Simulation summary

Cd₅SeTe₄ (space group I4̄m2), (1 0 0) surface, d_slab = 4.5 Å by DFT (PBEsol) → ionization potential 5.37 eV
Ga3TeSeS, Al substituting for Ga (next to 1 Ga, 1 S and 2 Te) in a sheet, 8.33% Al by HISS (remark: doubtful: the k-mesh, or the interpolation on it, may be too coarse) → ionization potential 6.04 eV
FeFr₃F₆ (space group Fm3̄m), (1 1 0) surface, d_slab = 13.5 Å by hybrid DFT (HSE06) → ionization potential 6.96 eV
Bi₃SbS₂Te₄ (space group Pm), two-dimensional crystal, 1L by DFT (LDA) (remark: doubtful) → ionization potential 5.31 eV
Sn₂Ge₃SeTe₄ (space group R3m), (112̄0) surface, d_slab = 8.7 Å by SCAN+rVV10 → ionization potential 4.94 eV
CsKNa2Te2 (space group P-3m1), (11-20) surface, 10.7 Å film by DFT (r2SCAN) → ionization potential 4.07 eV
Cd₂Pb₄S₃Se₃ (space group C2/m), (0 1 0) surface, d_slab = 12.4 Å by DFT (LDA) → ionization potential 4.79 eV
Cr₂MnAg₂S₆ (space group C2/m), (1 1 0) surface, d_slab = 10.1 Å by DFT (PBEsol) → ionization potential 5.09 eV
BiF₃ (space group P3̄c1), (0001) surface, d_slab = 3.6 Å by hybrid DFT (HSE06) → ionization potential 9.17 eV
SnO2 (space group Fd-3m), (001) surface, 9.0 Å film by DFT (LDA) → ionization potential 6.73 eV [lab value: SnO2 (P42/mnm): ionisation energy = 8.6 eV]
Al₂Ga₃P₄Sb (space group R3m), (112̄0) surface, d_slab = 7.9 Å by hybrid DFT (HSE06) → ionization potential 5.51 eV
BaCuAs (space group P213), (001) surface, 16.5 Å film by DFT (LDA) → ionization potential 3.21 eV